When Mn4Sn2CN [P-3m1] is calculated with WC, the formation energy is -0.11 eV per atom.
We ran DFT (LDA) on Hg$_5$Zn$_3$S$_4$Se$_4$ [Cm] (remark: doubtful: it includes the strain energy of another functional's geometry) and found that its formation energy is -0.36 eV per atom.
When Ga2AlN2As [P3m1] is calculated with DFT-PBEsol, the formation energy is -0.31 eV per atom.
When MgHgZn$_2$S$_4$ [P3m1] (P3m1 ordering, 30% unlike pairs) is calculated with SevenNet-l3i5 (machine-learned potential), the formation energy is -0.77 eV per atom.
When LaSc2Ga3N6 [P3m1] is calculated with DFT-PBE (remark: doubtful: it includes the strain energy of another functional's geometry), the formation energy is -0.88 eV per atom.
We ran WC on Y$_3$InAlN$_5$ [Cm] (remark: doubtful: it includes the strain energy of another functional's geometry) and found that its formation energy is -1.21 eV per atom.
We ran LAK on L10 CoPt [P4/mmm] (remark: doubtful: it includes the strain energy of another functional's geometry) and found that its formation energy is -0.22 eV per atom.
We ran DFT-PBEsol on BaPd$_2$P$_2$ [P4/mmm] and found that its formation energy is -0.86 eV per atom.
When Ca$_2$In$_2$O$_5$ [Pmm2] is calculated with SevenNet-l3i5 (machine-learned potential), the formation energy is -2.09 eV per atom.
We ran PBE+U on Na$_4$Cu$_3$FeF$_{12}$ [Amm2] and found that its formation energy is -2.38 eV per atom.
We ran MACE-MPA-0 (machine-learned potential) on EuSrTi$_2$O$_6$ [I$\bar{4}$2m] and found that its formation energy is -3.30 eV per atom.
We ran PET-OMAD-S (machine-learned potential) on Ca$_3$Zn$_2$CdS$_3$Se$_3$ [P31m] and found that its formation energy is -1.23 eV per atom.